According to HSE06 on r2SCAN geometries, an In atom (with a share of the trapped electrons; neighbours O at 2.12, 2.16 and 2.32 Å; nearest metal In at 2.82 Å; 2.87 Å from the defect) at interstitial H (charge -1; as a hydroxyl; nearest metals In at 2.4 Å, In at 2.6 Å, In at 2.6 Å, In at 2.9 Å and In at 3.0 Å) in a-In-Zn-O (cation ratio In:Zn = 5:1) (remark: such values missed their lab check, which had only other elements; a learned potential made the glass; it may ionize in a larger cell; metals trap two of the electrons, and in HSE06 such forms are almost never as stable as charge +1; includes a lasting rearrangement of the glass) has a ¹¹⁵In quadrupolar coupling constant C_Q of -433 MHz and a η<sub>Q</sub> of 0.87. At the B2GP-PLYP-D3(BJ)//ωB97X-D3(BJ) level, the gas-phase dissociative ionization e⁻ + GaMe3(PH3) → GaMe2(PH3)⁺ + CH3 + 2 e⁻ (remark: not checked against measurements) shows a thermochemical threshold at 0 K of 8.35 eV.